double perovskite OsBa2LiO6 by r2SCAN → modulus of rigidity (G) 46 GPa, elastic modulus 118 GPa
InCa (#139) by r2SCAN+rVV10 → modulus of rigidity (G) 25 GPa, elastic modulus 62 GPa
Zr3Y5N8 (#166) by r2SCAN → modulus of rigidity (G) 148 GPa, elastic modulus 358 GPa
ScGeTe3 (P21/m) by r2SCAN+rVV10 → modulus of rigidity (G) 10 GPa, elastic modulus 28 GPa
InFe2Y6 (#71) by r2SCAN → modulus of rigidity (G) 28 GPa, elastic modulus 72 GPa
HNO3XeF2 (#62) by r2SCAN+D4 → modulus of rigidity (G) 6 GPa, elastic modulus 16 GPa
CuMoTi2 (#123) by r2SCAN → modulus of rigidity (G) 40 GPa, elastic modulus 111 GPa
eta-Cu2Ti4O by r2SCAN → modulus of rigidity (G) 88 GPa, elastic modulus 224 GPa